First-principles data

HSE06 ΔSCF on r2SCAN+rVV10 geometries predicts that a C atom (in a molecule with no bond to the surface; bonded to 2 O and C) of intact adsorbed EtCOOH on hydroxylated α-Al2O3(0001) termination with 15.3 μ-OH/nm² (at a coverage of 0.73/nm²) (remark: not checked against measurements; less sure, as electrons probably drifted into a level that the hole pulls down) has a ΔBE C 1s (ref. C bonded to 2 O and C in gas-phase EtCOOH) of -1.48 eV. r2SCAN molecular dynamics predicts that the arsenic recoil atom in cubic AlAs (space group #216) (E_recoil = 46.9 eV, single run, T = 0 K, N = 144 atoms, CN = 4 (Al), PKA direction [-0.08 -1 -0.75], 33° off the PKA→Al bond vector, impact parameter b = 0.6 Å to As 4.0 Å ahead) has a potential energy increase ΔU with respect to the ideal lattice after 60.4 fs of 21.02 eV, a potential energy increase ΔU with respect to the ideal lattice after 88.87 fs of 27.81 eV, a potential energy increase ΔU with respect to the ideal lattice after 134.5 fs of 33.12 eV, a potential energy increase ΔU with respect to the ideal lattice after 202.69 fs of 33.35 eV, a potential energy increase ΔU with respect to the ideal lattice after 299.7 fs of 30.27 eV and a potential energy increase ΔU with respect to the ideal lattice after 451.07 fs of 27.63 eV. HSE06 hybrid DFT gives the (Mo(In) + V(In)) complex in bixbyite In2O3 (space group #206) (net charge +1, electron spin 1/2, host In sites with 6 bonds to O averaging 2.18 Å and 6 averaging 2.19 Å, symmetry close to C1) (remark: this charge is never the stable one) a total spin population on the In atoms of -0.02 electrons, a total spin population on the Mo atoms of 0.00 electrons and a total spin population on the O atoms of 1.02 electrons. rev-vdW-DF2 predicts that the reaction Ir(hfac)(CO)2* → Ir(hfac)(CO)* + CO* on Ir(111) precovered with 6.2 CH3 per nm² (1.61 nm² cell, hfac: hexafluoroacetylacetonate) (remark: this method missed its lab check on clean surfaces' barriers) has a forward activation barrier from the adsorbed reactant of 0.28 eV, a transition-state energy relative to the gas-phase reactant of -1.49 eV and a TS energy shift, covered minus clean surface, gas-referenced of 1.04 eV. r2SCAN meta-GGA predicts that the 14 Ga atoms in In-Ga-Zn oxide (amorphous, 2:1:2 metal atomic ratio) (sample 5, generated by quenching, no defect introduced) (remark: not checked against measurements; a learned potential made the glass) has a width (standard deviation) of the distribution of initial-state 1s shifts over gallium atoms of 0.27 eV, an initial-state min(EB) − ⟨EB⟩ for Ga 1s of -0.62 eV and a highest Ga 1s binding energy shift from the atoms' average in the initial-state approximation of 0.46 eV. r2SCAN ΔSCF on HSE06 geometries gives an N atom (bonded to 3 Si at 1.72 to 1.79 Å; 4.8 Å from the defect's centre; 5.3 Å into the amorphous Si3N4 from the interface at the N face (000-1) of GaN) at an N vacancy (charge +1; 5.1 Å into the amorphous Si3N4 from the interface at the Ga face (0001) of GaN) in a stack of Si3N4 on the polar planes of GaN (remark: atoms' shifts narrowly missed their lab check; one small model of the interface; includes a wider rearrangement of the stack; atoms move off their sites; a lower structure may be missing) a N 1s binding energy shift with respect to the same atom without the defect of 0.11 eV. HSE06 hybrid DFT predicts that polar orthorhombic (Pca21) HfO2 with Ba on 3.12% of the cation sites and W on 3.12% of the cation sites (stress-free, one quasi-random Hf30BaWO64 cell) (remark: not checked against measurements) has an a of 5.280 Å, a lattice constant b of 5.059 Å and a unit-cell parameter c of 5.091 Å. HSE06 hybrid DFT predicts that Zn(Ga) in beta-Ga2O3 (4-fold O-coordinated Ga site, mean distance 1.84 Å, total magnetic moment 2 μB for q = +1 and 1 μB for q = 0, metastable configuration for q = 0) (remark: such values missed their lab check) has an effective mode energy in charge state +1, one-dimensional +1/0 configuration coordinate of 34 meV, an E_rel (q = 0, from the q = +1 geometry) of 1.31 eV, a SHR in charge state 0, from the geometry of charge state +1 of 30 and an effective mode energy in charge state 0, one-dimensional +1/0 configuration coordinate of 39 meV. optB88-vdW//rev-vdW-DF2 predicts that the dissociation of adsorbed N(CH3)2 into adsorbed CH3NCH2 and H on the Si/Ti-terminated Ti5Si3(0001) surface (remark: not checked against measurements; the program warned about an electronic state) has a surface reaction energy ΔE, each adsorbate in its own cell of -1.24 eV. DFT (PBEsol) gives a perfect crystal of fcc Cu (pulled normal to (-1-15) at 0 K with the lateral lattice held and no shear, in its smallest cell, which allows no slip, tension positive) a normal stress σn (ε = 34.5%) of 25.6 GPa, a normal stress σn (ε = 35.25%) of 25.6 GPa, a normal stress σn (ε = 36%) of 25.6 GPa, a normal stress σn (ε = 39%) of 25.4 GPa and a normal stress σn (ε = 42%) of 25.1 GPa. PBEsol on HSE06 geometries predicts that the (Al(Hf) + Ta(Hf)) complex in monoclinic HfO2 (q = -1, S = 1/2, approximately C1 symmetry) has a total spin population on the Al atoms of 0.00 electrons, a total spin population on the Hf atoms of 0.18 electrons, a total spin population on the O atoms of 0.29 electrons and a total spin population on the Ta atoms of 0.53 electrons. r2SCAN meta-GGA predicts that the (Mg(Si) + V(C)) complex in 4H-SiC (4H polytype, charge -1, Cs symmetry, local vibrational mode: the highest of 3, mostly of atoms other than the defect's Mg, in a phonon gap) (remark: its lab check passed, but had no case like this) has a harmonic frequency of 701 cm⁻¹ and a harmonic wavenumber ν̃ of the ²⁶Mg-labelled defect (²⁶Mg replacing ²⁴Mg) of 700 cm⁻¹. r2SCAN+rVV10 gives initially unpassivated tungsten (100) surface with fluorine adsorbed to an areal density of 20.0 atoms/nm² (A = 0.80 nm² per surface cell) (remark: a rebuilt layer, which a real surface needn't reach; from a provisional projection; r2SCAN+rVV10's magnetism here may be an artefact) an average ICOHP of the F-W bonds for added F coordinated to 2 W of -3.06 eV and an average covalent bond order ICOBI between F and W for newly added F bonded to 2 W of 0.33. HISS predicts that near-interface oxygen vacancy in a-HfO2/a-In2O3 (with the Fermi level at the a-In2O3 VBM and O2 molecules as reference state, 2.0 Å into a-HfO2 from interface 1, bonds to 3 hafnium and 1 indium) (remark: one site in one model; a lower state of another sort isn't counted; not converged with the cell's size; a lower structure may be missing; not checked against measurements) has an E^f (q = +2) of -2.62 eV. r2SCAN ΔSCF on r2SCAN+rVV10 geometries predicts that a surface Si atom (bonded to H and 3 Si, and to Co of the adsorbate; 0.1 Å below the adsorbate-free surface's top heavy atom) beside the adsorbed product of the step Si-H* + CoCp(CO)2 → Si-Co(CO)2* + CpH on Si(100)-(2×1), with one H on each dimer atom (coverage 0.85 per nm²) (remark: its lab check passed, but had no case like this; the product may have lower forms) has a BE(Si 2p3/2) relative to E_vac of the surface prior to adsorption (single-line experimental calibration) of 104.37 eV, a Si 2p3/2 relative binding energy (substrate line set to zero) of 0.52 eV, an initial-state contribution to the Si 2p3/2 core-level shift relative to the substrate peak of 0.47 eV and a Si 2p3/2 core-level shift from the substrate line (final-state part only) of 0.05 eV. harmonic transition-state theory on rev-vdW-DF2 gives the reaction Ni(CH2CHCH2)(Cp)* → Ni(CH2CHCH)(Cp)* + H* on Si-terminated NiSi2(111) precovered with 2.6 N(CH3)2 per nm² (1.15 nm² cell) (remark: this method missed its lab check on clean surfaces' barriers; may be too fast, as any rise to the separated fragments isn't counted) a log₁₀ of the forward rate constant kf (s⁻¹) at 200 °C of 0.8, a log₁₀ of the forward rate constant kf (s⁻¹) at 300 °C of 3.0, a log₁₀ of the forward rate constant kf (s⁻¹) at 400 °C of 4.6 and a base-10 logarithm of the reaction probability per incident gas molecule at 300 °C, if not blocked by the layer of -4.9.